T2-Ta5SiB2 by r2SCAN meta-GGA => magnetic moment 0.00 μB per atom